DFT results

Crystal  System  Functional  Remark  Zr 3d5/2 chemical shift referenced to the substrate's own Zr 3d5/2 line [eV]  Initial-state Zr 3d5/2 chemical shift referenced to the substrate signal [eV]  ΔBE_final(Zr 3d5/2) vs. substrate peak [eV]
bare (1̄11) surface of monoclinic ZrO₂  surface Zr atom (bonded to 6 O, and to Cl of the adsorbate; 1.3 Å below the adsorbate-free surface's top heavy atom; one of 2 alike) beside intact adsorbed MoOCl4, coverage = 0.75/nm2  r2SCAN ΔSCF on r2SCAN+rVV10 geometries  its lab check passed, but had no case like this; partly dissociated, with a bond stretched by over 18%; less sure for a transition metal in a compound  0.01  0.04  -0.03